Computed values

Ni_Ru at the Σ3 (112)[1-10] STGB in CsCl-type RuAl, one solute atom per 0.87 nm² by PBEsol (remark: not checked against measurements) => segregation energy from a substitutional site in bulk RuAl (negative if bound) (most stable site) -0.02 eV
Cu occupying Ru sites at the coincidence-lattice interface of RuAl(110) against N-terminated TiN(111), one solute atom per 1.64 nm², matched at 13:21 surface cells, rotated by 11.3°, TiN strained by 1.7% and -1.2% by PBEsol (remark: not checked against measurements; an idealized interface, with no sites tried inside the TiN) => segregation energy from a substitutional site in bulk RuAl (negative if bound) (most stable site) -0.46 eV
Cu substituting for Ru at the metastable form of the coincidence interface of RuAl(110) with O-terminated α-quartz SiO2(0001), substituting on the most open Ru site, one solute atom per 1.26 nm², matched at 10:6 surface cells, rotated by 0°, SiO2 strained by 1.1% and -1% by r2SCAN (remark: not checked against measurements; an idealized interface, with no sites tried inside the SiO2; the partner has distorted; the clean interface may be only metastable; the host has moments that may be an artifact; the interface was relaxed in a higher electronic state) => segregation energy from a substitutional site in bulk RuAl (negative if bound) -0.88 eV
Cl on the Al site at the coincidence interface between RuAl(110) and Ta-terminated TaN(0001) in the WC structure, one solute atom per 1.51 nm², matched at 6:10 surface cells, rotated by 24.7°, TaN strained by 1.6% and -0.5% by RPBE (remark: not checked against measurements; an idealized interface, with no sites tried inside the TaN) => segregation energy from a substitutional site in bulk RuAl (negative if bound) (most stable site) -1.44 eV